Computed values

monoclinic lanthanum yttrium sulfide (LaY₅S₆) [C2/m, No. 12] by DFT (r2SCAN) -> ε_2^inter(3 eV) 1.3, ε_2^inter(5 eV) 3.2
monoclinic intermetallic Ti₂V₅Mo₄ [C2/m, No. 12] by DFT (r2SCAN) -> ε_2^inter(0.5 eV) 116, ε_2^inter(0.75 eV) 63, ε_2^inter(1 eV) 42, ε_2^inter(1.25 eV) 34, ε_2^inter(1.5 eV) 30, ε_2^inter(2 eV) 28
orthorhombic barium zirconium nitride (BaZr₅N₇) [Cmcm, No. 63] by DFT (r2SCAN) -> ε_2^inter(3 eV) 5.0, ε_2^inter(5 eV) 7.8
cubic tantalum gallium nitride (Ta₃Ga₂N) [P4₁32, No. 213] by DFT (r2SCAN) -> ε_2^inter(3 eV) 18, ε_2^inter(5 eV) 12
monoclinic intermetallic Cu₃Ag [C2/m, No. 12] by DFT (r2SCAN) -> ε_2^inter(0.5 eV) 34, ε_2^inter(0.75 eV) 16, ε_2^inter(1 eV) 5.8, ε_2^inter(1.25 eV) 2.8, ε_2^inter(1.5 eV) 1.6, ε_2^inter(2 eV) 6.0
rhombohedral NSY₂ [R3m, No. 160] by DFT (r2SCAN) -> ε_2^inter(0.5 eV) 0.00, ε_2^inter(0.75 eV) 0.00, ε_2^inter(1 eV) 0.02, ε_2^inter(1.25 eV) 3.5, ε_2^inter(1.5 eV) 8.1, ε_2^inter(2 eV) 6.9
tetragonal barium yttrium boride (Ba₂YB₁₈) [P4/mmm, No. 123] by DFT (r2SCAN) -> ε_2^inter(0.5 eV) 2.8, ε_2^inter(0.75 eV) 16, ε_2^inter(1 eV) 6.1, ε_2^inter(1.25 eV) 2.2, ε_2^inter(1.5 eV) 1.1, ε_2^inter(2 eV) 0.96
orthorhombic intermetallic Y₆Zn₂Bi [Immm, No. 71] by DFT (r2SCAN) -> ε_2^inter(3 eV) 9.9, ε_2^inter(5 eV) 6.1
tetragonal magnesium nickel gallium boride (Mg₂Ni₅GaB₂) [P4/mbm, No. 127] by DFT (r2SCAN) -> ε_2^inter(3 eV) 8.6, ε_2^inter(5 eV) 8.5
LaNi6As4 [P-6m2] by DFT (r2SCAN) -> ε_2^inter(0.5 eV) 99, ε_2^inter(0.75 eV) 46, ε_2^inter(1 eV) 28, ε_2^inter(1.25 eV) 18, ε_2^inter(1.5 eV) 17, ε_2^inter(2 eV) 16
hexagonal intermetallic YPd₃Al₂ [P6₃/mmc, No. 194] by DFT (r2SCAN) -> ε_2^inter(0.5 eV) 81, ε_2^inter(0.75 eV) 54, ε_2^inter(1 eV) 26, ε_2^inter(1.25 eV) 16, ε_2^inter(1.5 eV) 9.5, ε_2^inter(2 eV) 7.5
orthorhombic intermetallic ScAu₂In₂ [Pmmn, No. 59] by DFT (r2SCAN) -> ε_2^inter(3 eV) 14, ε_2^inter(5 eV) 5.0
Ca2HgSb [Amm2] by r2SCAN+rVV10 -> ε_2^inter(3 eV) 13, ε_2^inter(5 eV) 6.1
SrAg4As2 [R-3m] by DFT (r2SCAN) -> ε_2^inter(0.5 eV) 9.3, ε_2^inter(0.75 eV) 7.6, ε_2^inter(1 eV) 5.3, ε_2^inter(1.25 eV) 5.6, ε_2^inter(1.5 eV) 8.5, ε_2^inter(2 eV) 21
orthorhombic barium telluride (BaTe₃) [Pmma, No. 51] by r2SCAN+rVV10 -> ε_2^inter(0.5 eV) 35, ε_2^inter(0.75 eV) 16, ε_2^inter(1 eV) 22, ε_2^inter(1.25 eV) 29, ε_2^inter(1.5 eV) 15, ε_2^inter(2 eV) 8.1
tetragonal titanium molybdenum germanide (Ti₂MoGe) [P4/mmm, No. 123] by DFT (r2SCAN) -> ε_2^inter(3 eV) 20, ε_2^inter(5 eV) 11
cubic intermetallic ScMnPd₂ [Fm3̄m, No. 225] by DFT (r2SCAN) -> ε_2^inter(0.5 eV) 39, ε_2^inter(0.75 eV) 9.2, ε_2^inter(1 eV) 4.1, ε_2^inter(1.25 eV) 3.1, ε_2^inter(1.5 eV) 3.2, ε_2^inter(2 eV) 4.8
Ba2Pd4Zn3Sn [P-4m2] by DFT (r2SCAN) -> ε_2^inter(3 eV) 6.7, ε_2^inter(5 eV) 4.1
monoclinic As₂SbSc₆Te₃ [C2/m, No. 12] by DFT (r2SCAN) -> ε_2^inter(0.5 eV) 36, ε_2^inter(0.75 eV) 7.8, ε_2^inter(1 eV) 6.0, ε_2^inter(1.25 eV) 8.5, ε_2^inter(1.5 eV) 9.1, ε_2^inter(2 eV) 8.4
orthorhombic intermetallic SrCaPt₂Zn [Imm2, No. 44] by DFT (r2SCAN) -> ε_2^inter(0.5 eV) 25, ε_2^inter(0.75 eV) 24, ε_2^inter(1 eV) 25, ε_2^inter(1.25 eV) 14, ε_2^inter(1.5 eV) 11, ε_2^inter(2 eV) 9.6
SrMg2Cu2 [I4/mmm] by DFT (r2SCAN) -> ε_2^inter(3 eV) 5.6, ε_2^inter(5 eV) 2.0
tetragonal intermetallic CuIn₄ [P4/mmm, No. 123] by DFT (r2SCAN) -> ε_2^inter(3 eV) 4.8, ε_2^inter(5 eV) 2.8
tetragonal intermetallic V₅Mo₄Ni [P4/mmm, No. 123] by DFT (r2SCAN) -> ε_2^inter(0.5 eV) 142, ε_2^inter(0.75 eV) 78, ε_2^inter(1 eV) 64, ε_2^inter(1.25 eV) 43, ε_2^inter(1.5 eV) 33, ε_2^inter(2 eV) 27
monoclinic platinum bismuth telluride (PtBi₃Te) [P2₁/m, No. 11] by r2SCAN+rVV10 -> ε_2^inter(0.5 eV) 56, ε_2^inter(0.75 eV) 53, ε_2^inter(1 eV) 46, ε_2^inter(1.25 eV) 40, ε_2^inter(1.5 eV) 37, ε_2^inter(2 eV) 29